Task: estimate the DFT-r2SCAN result for orthorhombic BiHf₈Zr₇O₃₂ (Cmm2).
Answer: ρ_calc 8.47 g/cm³, energy relative to competing phases 52 meV per atom and atomisation energy per atom 7.39 eV per atom

Q: What does DFT-r2SCAN give for monoclinic HfZr₄N (C2/c)?
A: The ρ_calc is 7.72 g/cm³, the energy relative to competing phases is 13 meV per atom, the atomisation energy per atom is 6.35 eV per atom and the Fermi-level density of states is 0.62 per eV per atom.

Q: What does DFT-r2SCAN give for Na2Si2O5 (Pccn)?
A: The ρ_calc is 2.46 g/cm³, the energy relative to competing phases is 16 meV per atom and the atomisation energy per atom is 5.57 eV per atom.
In experiments on Na2Si2O5 (low-temperature form, P21/c), the density is 2.57 g/cm³.

Task: estimate the DFT-r2SCAN result for hexagonal CsHf₃N₄ (P6̄m2).
Answer: ρ_calc 10.52 g/cm³, energy relative to competing phases 122 meV per atom, atomisation energy per atom 6.38 eV per atom and Fermi-level density of states 0.11 per eV per atom

Q: What does DFT-r2SCAN give for orthorhombic Sc₈ThGe₂S₈ (Cmcm)?
A: The ρ_calc is 4.48 g/cm³, the energy relative to competing phases is 35 meV per atom, the atomisation energy per atom is 5.56 eV per atom and the Fermi-level density of states is 0.35 per eV per atom.

Task: estimate the DFT-r2SCAN result for Pd4Cu5Zn (R3m).
Answer: ρ_calc 10.31 g/cm³, energy relative to competing phases 30 meV per atom, atomisation energy per atom 3.95 eV per atom and Fermi-level density of states 0.18 per eV per atom

Task: estimate the DFT-r2SCAN result for perovskite SmInO₃.
Answer: ρ_calc 7.78 g/cm³ and energy relative to competing phases 15 meV per atom

Task: estimate the DFT-r2SCAN result for orthorhombic Sc₂Zr₇N₁₀ (Cmcm).
Answer: ρ_calc 6.33 g/cm³, energy relative to competing phases 5 meV per atom, atomisation energy per atom 7.00 eV per atom and Fermi-level density of states 0.16 per eV per atom

Task: estimate the r2SCAN+U+rVV10 result for trigonal Co₄Mn₉O₂₆ (P3c1).
Answer: ρ_calc 4.55 g/cm³ and energy relative to competing phases 126 meV per atom

Task: estimate the DFT-r2SCAN result for La3AlC (Imma).
Answer: ρ_calc 5.35 g/cm³, energy relative to competing phases 28 meV per atom, atomisation energy per atom 4.89 eV per atom and Fermi-level density of states 0.36 per eV per atom

Task: estimate the DFT-r2SCAN result for tetragonal Y₁₃N₁₅ (P4/nmm).
Answer: ρ_calc 5.33 g/cm³, energy relative to competing phases 24 meV per atom and atomisation energy per atom 6.28 eV per atom

Task: estimate the DFT-r2SCAN result for C15 TiFe₂ (Fd3̄m).
Answer: ρ_calc 6.66 g/cm³, energy relative to competing phases -64 meV per atom, atomisation energy per atom 4.89 eV per atom and Fermi-level density of states 0.70 per eV per atom

Task: estimate the r2SCAN+rVV10 result for BeGaAsTe (P2221).
Answer: ρ_calc 5.19 g/cm³, energy relative to competing phases 24 meV per atom and atomisation energy per atom 3.54 eV per atom

Q: What does DFT-r2SCAN give for As2O3 (Pnn2)?
A: The ρ_calc is 3.91 g/cm³, the energy relative to competing phases is 6 meV per atom and the atomisation energy per atom is 4.11 eV per atom.
In experiments on As2O3 (arsenolite, Fd-3m), the density is 3.865 g/cm³ (X-ray density). In experiments on As2O3 (phase not stated), the cohesive energy is 4.16 eV per atom (heats of formation).

Task: estimate the r2SCAN+U result for Al3MoO6 (R3).
Answer: ρ_calc 4.82 g/cm³ and energy relative to competing phases 73 meV per atom

Q: What does DFT-r2SCAN give for tetragonal Mo₅PtGe₂ (I4/mcm)?
A: The ρ_calc is 11.09 g/cm³, the atomisation energy per atom is 5.31 eV per atom and the Fermi-level density of states is 0.56 per eV per atom.

Task: estimate the DFT-r2SCAN result for trigonal NiCuBi₂ (P3̄m1).
Answer: ρ_calc 11.05 g/cm³, energy relative to competing phases 59 meV per atom, atomisation energy per atom 3.22 eV per atom and Fermi-level density of states 0.39 per eV per atom

Q: What does DFT-r2SCAN give for hexagonal ordered Ta₀.₅Nb₀.₅N (P6₃mc)?
A: The ρ_calc is 11.69 g/cm³, the energy relative to competing phases is 33 meV per atom, the atomisation energy per atom is 7.31 eV per atom and the Fermi-level density of states is 0.11 per eV per atom.

Task: estimate the r2SCAN+rVV10 result for CsRbIn2Te4 (P4/nbm).
Answer: ρ_calc 5.31 g/cm³, energy relative to competing phases 3 meV per atom and atomisation energy per atom 3.02 eV per atom

Q: What does DFT-r2SCAN give for cubic Zr₄Ni₂O (Fd3̄m)?
A: The ρ_calc is 7.30 g/cm³, the energy relative to competing phases is 40 meV per atom, the atomisation energy per atom is 6.06 eV per atom and the Fermi-level density of states is 0.84 per eV per atom.

Q: What does DFT-r2SCAN give for cubic UTi₇N₈ (Fm3̄m)?
A: The ρ_calc is 7.02 g/cm³, the atomisation energy per atom is 6.61 eV per atom and the Fermi-level density of states is 0.586 per eV per atom.

Task: estimate the DFT-r2SCAN result for hexagonal SrHfN₂ (P6₃/mmc).
Answer: ρ_calc 8.62 g/cm³ and atomisation energy per atom 6.04 eV per atom

Q: What does DFT-r2SCAN give for tetragonal Pd₂AlO₆ (P4₂/mnm)?
A: The ρ_calc is 6.19 g/cm³, the energy relative to competing phases is 63 meV per atom, the atomisation energy per atom is 4.36 eV per atom and the Fermi-level density of states is 0.29 per eV per atom.

Q: What does r2SCAN+rVV10 give for NaCaSn3GeAs4 (R-3m)?
A: The ρ_calc is 5.20 g/cm³, the energy relative to competing phases is 38 meV per atom, the atomisation energy per atom is 3.44 eV per atom and the Fermi-level density of states is 0.18 per eV per atom.

Q: What does DFT-r2SCAN give for tetragonal TiW₂Au (P4₂/mmc)?
A: The ρ_calc is 15.81 g/cm³, the energy relative to competing phases is 375 meV per atom, the atomisation energy per atom is 5.88 eV per atom and the Fermi-level density of states is 0.99 per eV per atom.

Q: What does DFT-r2SCAN give for tetragonal TaNbPb (P4/nmm)?
A: The ρ_calc is 12.52 g/cm³, the energy relative to competing phases is 164 meV per atom, the atomisation energy per atom is 5.58 eV per atom and the Fermi-level density of states is 0.77 per eV per atom.

Q: What does DFT-PBEsol give for hexagonal La₃Y₃IrGa₂ (P6̄2m)?
A: The ρ_calc is 7.02 g/cm³, the energy relative to competing phases is 51 meV per atom and the Fermi-level density of states is 0.60 per eV per atom.

Task: estimate the DFT-r2SCAN result for orthorhombic BaLaAlO₄ (P2₁2₁2₁).
Answer: ρ_calc 5.83 g/cm³, energy relative to competing phases -12 meV per atom and atomisation energy per atom 6.40 eV per atom

Q: What does r2SCAN+rVV10 give for monoclinic K₁₂Cd₆Te₁₁ (Cm)?
A: The ρ_calc is 3.85 g/cm³ and the atomisation energy per atom is 2.58 eV per atom.

Q: What does DFT-PBEsol give for monoclinic Mg₁₂Hf₁₁CrB₄₇C (Cm)?
A: The ρ_calc is 6.81 g/cm³, the energy relative to competing phases is 50 meV per atom and the Fermi-level density of states is 0.15 per eV per atom.

Task: estimate the r2SCAN+rVV10 result for tetragonal Hf₄WC₄N (I4/m).
Answer: ρ_calc 13.56 g/cm³, energy relative to competing phases 150 meV per atom, atomisation energy per atom 8.09 eV per atom and Fermi-level density of states 0.31 per eV per atom

Q: What does DFT-PBEsol give for trigonal MgZn₂N₂ (P3̄m1)?
A: The ρ_calc is 5.63 g/cm³.